Calculated properties

| crystal | system | theory | result |
|---|---|---|---|
| C4H8NO4⁺ dissolved in water | singlet, protonated at amine N and carboxyl O ×2; ligand, in any protonation state: L-aspartate | ωB97M-V/SMD//B3LYP-D4 with no outer waters | ε_HOMO -11.082 eV; lowest unoccupied MO energy (orbital may be spatially diffuse) 0.761 eV; Gibbs energy of solvation in a continuum solvent -328.2 kJ mol⁻¹; dipole moment (origin at the center of mass) 8.13 D |
| [Cu(C4H4NO2)(H2O)] dissolved in water | linear, singlet, ligand bound by 1 amide N; ligand, in any protonation state: succinimidate | ωB97M-V/SMD//B3LYP-D4 with no outer waters | ε_HOMO -9.335 eV; lowest unoccupied MO energy (orbital may be spatially diffuse) 0.622 eV; Gibbs energy of solvation in a continuum solvent -112.6 kJ mol⁻¹; electric dipole moment 6.34 D |
| MoF3(OH)2(H2O)⁻ (aq) | distorted octahedral, triplet | ωB97M-V/SMD//B3LYP-D4 with no outer waters | ε_HOMO -7.915 eV; lowest unoccupied MO energy (orbital may be spatially diffuse) 0.496 eV; Gibbs energy of solvation in a continuum solvent -309.6 kJ mol⁻¹; dipole moment (origin at the center of mass) 5.60 D |
| [Mn(C2H4NO2)(H2O)4]+ (solvent: water) | octahedral, sextet, ligand bound by 1 amine N and 1 carboxyl O; ligand, in any protonation state: glycinate | ωB97M-V/SMD//B3LYP-D4 with no outer waters | ε_HOMO -8.918 eV; lowest unoccupied MO energy (orbital may be spatially diffuse) 0.430 eV; Gibbs energy of solvation in a continuum solvent -434.5 kJ mol⁻¹; dipole moment (origin at the center of mass) 21.49 D |
| [Cu(C3H4N2)(OH)] dissolved in water | linear, singlet, ligand bound by 1 ring N, protonated at ring N; ligand, in any protonation state: pyrazole | ωB97M-V/SMD//B3LYP-D4 with no outer waters | ε_HOMO -8.969 eV; lowest unoccupied MO energy (orbital may be spatially diffuse) 0.826 eV; Gibbs energy of solvation in a continuum solvent -90.6 kJ mol⁻¹; electric dipole moment 11.09 D |
| [Ag(CN)4]3- in aqueous media | tetrahedral, singlet, ligand bound by 4 C; ligand, in any protonation state: cyanide | ωB97M-V/SMD//B3LYP-D4 with no outer waters | ε_HOMO -8.726 eV; lowest unoccupied MO energy (orbital may be spatially diffuse) 1.588 eV; Gibbs energy of solvation in a continuum solvent -1464.5 kJ mol⁻¹; dipole moment (origin at the center of mass) 0.07 D |
| aqueous [Y(C6H5O7)(H2O)5] | dodecahedral, singlet, ligand bound by 1 alcohol OH and 2 carboxyl O, protonated at coordinated alcohol O; ligand, in any protonation state: citrate | ωB97M-V/SMD//B3LYP-D4 with no outer waters | ε_HOMO -9.682 eV; lowest unoccupied MO energy (orbital may be spatially diffuse) 0.474 eV; Gibbs energy of solvation in a continuum solvent -469.1 kJ mol⁻¹; electric dipole moment 36.19 D |
| aqueous [Zn(C3H10N2)(H2O)4]²⁺ | octahedral, singlet, ligand bound by 2 amine N; ligand, in any protonation state: 1,3-diaminopropane | ωB97M-V/SMD//B3LYP-D4 with no outer waters | ε_HOMO -9.996 eV; lowest unoccupied MO energy (orbital may be spatially diffuse) 0.402 eV; Gibbs energy of solvation in a continuum solvent -840.6 kJ mol⁻¹; dipole moment (origin at the center of mass) 7.29 D |
| [Zn(CH3S)(H2O)4]+ (solvent: water) | distorted trigonal bipyramidal, singlet, ligand bound by 1 thiol S; ligand, in any protonation state: methanethiolate | ωB97M-V/SMD//B3LYP-D4 with no outer waters | ε_HOMO -8.269 eV; lowest unoccupied MO energy (orbital may be spatially diffuse) 0.484 eV; Gibbs energy of solvation in a continuum solvent -348.0 kJ mol⁻¹; dipole moment (origin at the center of mass) 10.94 D |
| aqueous-phase [La(H2PO4)(H2O)8]2+ | tricapped trigonal prismatic, singlet, ligand bound by 1 phosphoryl O, protonated at phosphoryl O ×2; ligand, in any protonation state: phosphate | ωB97M-V/SMD//B3LYP-D4 with no outer waters | ε_HOMO -10.841 eV; lowest unoccupied MO energy (orbital may be spatially diffuse) 0.267 eV; Gibbs energy of solvation in a continuum solvent -964.6 kJ mol⁻¹; dipole moment (origin at the center of mass) 16.84 D |
| aqueous [Sr(C4H4O6)(H2O)7] | capped square antiprismatic, singlet, ligand bound by 2 carboxyl O, protonated at alcohol O ×2; ligand, in any protonation state: L-tartrate | ωB97M-V/SMD//B3LYP-D4 with no outer waters | ε_HOMO -9.645 eV; lowest unoccupied MO energy (orbital may be spatially diffuse) 0.413 eV; Gibbs energy of solvation in a continuum solvent -321.8 kJ mol⁻¹; electric dipole moment 27.08 D |
| [Sc(C2H6O7P2)(H2O)5]+ (solvent: water) | capped trigonal prismatic, singlet, ligand bound by 2 phosphoryl O, protonated at alcohol O and phosphoryl O ×2; ligand, in any protonation state: 1-hydroxyethane-1,1-diphosphonate | ωB97M-V/SMD//B3LYP-D4 with no outer waters | ε_HOMO -10.078 eV; lowest unoccupied MO energy (orbital may be spatially diffuse) 0.398 eV; Gibbs energy of solvation in a continuum solvent -505.5 kJ mol⁻¹; dipole moment (origin at the center of mass) 27.97 D |